Within scalar-relativistic Hartree-Fock, an isolated neutral Ne–Fe atom pair (lowest electronic state found, relative to the separate atoms) (remark: not checked against measurements) is found to have an interatomic potential at 1 Å of 48.75 eV, an interatomic potential at 1.1 Å of 31.64 eV, an interatomic potential at 1.2 Å of 19.88 eV, an interatomic potential at 1.3 Å of 12.59 eV, an interatomic potential at 1.4 Å of 8.115 eV and an interatomic potential at 1.5 Å of 5.377 eV. Within scalar-relativistic Hartree-Fock, an isolated pair of neutral Ca and Y atoms (lowest electronic state found, relative to the separate atoms) (remark: not checked against measurements) is found to have an interatomic potential at 1.2 Å of 68.73 eV, an interatomic potential at 1.3 Å of 48.76 eV, an interatomic potential at 1.4 Å of 35.03 eV, an interatomic potential at 1.5 Å of 25.41 eV, an interatomic potential at 1.6 Å of 18.55 eV and an interatomic potential at 1.8 Å of 10.00 eV.